DFT results

SrNiP (P-6m2), on the lattice of SrPtP by DFT (PBEsol) (remark: without LO-TO splitting) => highest Γ-point phonon frequency 237 cm-1
Rb5AuI4 (I4/mmm), +1.5% biaxial strain in the (001) plane, other dimensions held by DFT (r2SCAN) => total energy per atom referenced to zero strain 1.968 meV per atom, mean biaxial stress (tension positive) 0.407 GPa
CaSnTe2 (P4/mmm, No. 123) by DFT (LDA) => formation energy per atom -0.98 eV atom⁻¹
PdInAu2Sn2 (R3m) by DFT (r2SCAN) => formation energy per atom -0.19 eV atom⁻¹
InAl3P2Sb2 (Cm, No. 8), under biaxial strain of +2% in the (001) plane, other dimensions fixed by DFT (r2SCAN) => calculated band gap 1.25 eV
Mn2Ge3S2Se3 (R3m), at 0.5 GPa by DFT (PBEsol) => unit-cell parameter a 3.783 Å, c 46.66 Å, mass density 5.417 g/cm^3, mean nearest-neighbour (NN) spacing 2.647 Å, mean distance d_avg of the 6 nearest atoms from the Mn site 2.635 Å
ordered Sc0.5Al0.5N (Pmmn, No. 59), uniaxial [100] strain of -1.5% by SevenNet-l3i5 (machine-learned potential) => cell volume per atom 9.9 A^3/atom
CdZn3Se2Te2 (R3m, No. 160), uniaxial [11-20] strain of +1.5% by DFT (PBEsol) => total energy per atom referenced to zero strain 1.017 meV per atom, uniaxial stress σ (positive in tension) 0.830 GPa
ordered CdS0.2Te0.8 (R3m, No. 160), uniaxial [1-100] strain of +0.8% by hybrid DFT (HSE06) => cell volume per atom 33.3 A^3/atom
Pb2CGe (P3m1, No. 156) by HSEsol+SOC => calculated band gap 0.00 eV
B19 MoRh by vdW-DF3-opt1 => cell volume per atom 14.4 A^3/atom
CuInSe2 (P-4m2) by rMS-RPBEl => formation energy per atom -0.35 eV atom⁻¹; vs experimental value: CuInSe2 (I-42d): formation enthalpy -200 kJ/mol
Y2FeZnC (P4/mmm, No. 123) by GAM => mean density of states in a window of roughly ±0.4 eV centred on EF 0.555 states/eV per atom
barium cuprate (Cmmm, No. 65) by DFT (r2SCAN) => cell volume per atom 15.1 A^3/atom
Ba5N2S2 (C2/m, No. 12) by DFT (PBEsol) => cell volume per atom 28.7 A^3/atom
PbCu2O3 (Cmmm, No. 65) by hybrid DFT (HSE06) => formation energy per atom -0.52 eV atom⁻¹